Computed values

1. bare (110)-oriented molybdenum surface, surface Mo atom (bonded to 10 Mo, and to W of the adsorbate; level with the adsorbate-free surface's top heavy atom; one of 2 alike) beside the adsorbed product of the step WF4* → WF3* + F* (earlier: WF6 dissociates at its bond to F, then the fragment gives F to the face), coverage 0.89 per nm²: r2SCAN on r2SCAN+rVV10 geometries (remark: the product may have lower forms) ground-state q<sub>Bader</sub>(Mo) 0.01 e, Bader charge on Mo in the core-hole state, including the charge of the hole -0.48 e